Computed values

crystal & space group & system & functional & mean outward shift of the defect site's first shell of neighbours [Å] & largest shift of a host atom [Å] \\
\hline
Mg3YZn3 & P63/m & neutral Y vacancy, 28-atom cell & r²SCAN & -0.273 & 0.407 \\
Cd4Zn3Se2Te5 & R3m & neutral vacant Cd site (Va_Cd) (next to 1 Se and 3 Te), 42-atom cell & r²SCAN & -0.309 & 0.336 \\
Zn6S5Se & Cm & neutral vacant S site (Va_S) (site 1 of 5), 36-atom cell & HSE & -0.149 & 0.667 \\
ZrCuGa & F-43m & neutral vacant Cu site (Va_Cu), 48-atom cell & r²SCAN & -0.085 & 0.242 \\